DFT results

## tetragonal InAgSe2, Al-on-In substitution (Al_In), site fraction 1/8
PET-OMat-S (machine-learned potential) results
substitutional energy: -0.73 eV

## AlPt3 [I4/mcm, no. 140], Fe-on-Al substitution (Fe_Al), site fraction 1/8
HSE06 results
substitutional energy: 1.75 eV

## TiMg [P4/nmm, no. 129], Mn-on-Mg substitution (Mn_Mg), site fraction 1/18
r²SCAN+rVV10 results
remark: doubtful: it includes the strain energy of another functional's geometry
substitutional energy: 0.18 eV

## rhombohedral AlBiO3 [R3c, no. 161], Li-on-Al substitution (Li_Al), site fraction 1/8
HSE06 results
substitutional energy: 6.25 eV

## chalcopyrite CdSiAs2, Ag-on-Si substitution (Ag_Si), site fraction 1/8
LDA results
remark: doubtful: it includes the strain energy of another functional's geometry
substitutional energy: 2.14 eV

## Ti2CN [P-1], P substituting for C (site 1 of 2), 1 in 6
LDA results
remark: doubtful: it includes the strain energy of another functional's geometry
substitutional energy: 1.77 eV

## BiBa2KO [P2/m, no. 10], S-on-O substitution (S_O), site fraction 1/6
TM results
remark: doubtful: it includes the strain energy of another functional's geometry
substitutional energy: 1.79 eV

## Pb4SSe2Te [Cmmm, no. 65], P-on-Se substitution (P_Se), site fraction 1/8
r²SCAN-L results
remark: doubtful: it includes the strain energy of another functional's geometry
substitutional energy: 2.03 eV

## HfCuScS4 [Imma, no. 74], P-on-S substitution (P_S) (next to 1 Cu, 1 Hf and 2 Sc), site fraction 1/16
HSE06 results
remark: doubtful: it includes the strain energy of another functional's geometry
substitutional energy: 3.03 eV

## CuTiZr [P4/nmm, no. 129], Ag-on-Ti substitution (Ag_Ti), site fraction 1/8
r²SCAN results
substitutional energy: 1.36 eV

## CuIrBa [C2/m, no. 12], Ca-on-Ba substitution (Ca_Ba), site fraction 1/12
GGA-PBEsol results
substitutional energy: -0.14 eV

## Zn4Cu4Au [I4/mmm, no. 139], Hg-on-Zn substitution (Hg_Zn), site fraction 1/12
HSE06 results
substitutional energy: 0.59 eV

## Al2CuTi3 [P2/m, no. 10], Ni-on-Cu substitution (Ni_Cu), site fraction 1/4
MACE-MPA-0 (machine-learned potential) results
substitutional energy: -0.49 eV

## TiGeTe4 [Cmc21], Se substituting for Te (site 4 of 4), 1 in 24
rev-vdW-DF2 results
remark: doubtful: it includes the strain energy of another functional's geometry
substitutional energy: -0.36 eV

## Ca3N [P63/mcm], C substituting for N, 1 in 6
LDA results
remark: doubtful: it includes the strain energy of another functional's geometry
substitutional energy: 4.02 eV

## Y4SiSb2 [I-42d], Ti substituting for Y, 1 in 16
r²SCAN results
substitutional energy: 1.16 eV

## VTa5CN5 [P3m1, no. 156], W-on-vanadium substitution (W_V), site fraction 1/4
r²SCAN+rVV10+SOC results
remark: doubtful: it includes the strain energy of another functional's geometry
substitutional energy: 1.25 eV

## Zn7AuY2 [C222, no. 21], In-on-Zn substitution (In_Zn) (site 2 of 5), site fraction 1/21
HSE06 results
substitutional energy: -0.19 eV

## Al5ZnS8 [F-43m, no. 216], Cl-on-S substitution (Cl_S) (next to 3 Al and 1 Zn), site fraction 1/32
GGA-PBEsol results
substitutional energy: 0.68 eV

## Al8C3N4 [R-3m], Ag substituting for Al (next to 3 C), 1 in 24
PET-OMAD-S (machine-learned potential) results
substitutional energy: 4.88 eV

## GaIn3SeS3 [Pm, no. 6], Si-on-In substitution (Si_In) (next to 1 In and 3 S), site fraction 1/12
optPBE-vdW results
remark: doubtful: it includes the strain energy of another functional's geometry
substitutional energy: 1.21 eV

## Au, substitutional Y atom (Y_Au), site fraction 1/27
AM05 results
remark: doubtful: it includes the strain energy of another functional's geometry
substitutional energy: -2.24 eV

## L12 CuAu3, Sn-on-Au substitution (Sn_Au), site fraction 1/24
PET-OMAD-S (machine-learned potential) results
substitutional energy: 0.04 eV

## Sn3AuNa2 [P6_3/mmc, no. 194], W-on-Na substitution (W_Na) (6-fold site), site fraction 1/8
GGA-PBEsol results
remark: doubtful
substitutional energy: 4.49 eV